crystal & space group & measured & functional & result \\
\hline
HfZrN & P3m1 & - & r2SCAN & density 9.85 g/cm³; energy relative to competing phases 20 meV atom⁻¹; cohesive energy 6.96 eV per atom; total density of states (TDOS) at E$_{F}$ 0.82 per eV per atom \\
Ba$_{2}$Ni$_{2}$I & R-3m & - & r2SCAN & density 5.67 g/cm³; energy relative to competing phases 0 meV atom⁻¹; cohesive energy 3.57 eV per atom; total density of states (TDOS) at E$_{F}$ 0.29 per eV per atom \\
palmierite-type strontium orthovanadate & - & - & r²SCAN+rVV10 & density 4.54 g/cm³; energy relative to competing phases -95 meV atom⁻¹; cohesive energy 6.14 eV per atom \\
Pb$_{2}$VO$_{2}$(SeO$_{3}$)$_{2}$Cl & P2$_{1}$ & Pb2VO2(SeO3)2Cl (monoclinic): density = 5.926 g/cm³ (calculated from X-ray cell) & r²SCAN+rVV10 & density 6.05 g/cm³; energy relative to competing phases -6 meV atom⁻¹; cohesive energy 4.42 eV per atom \\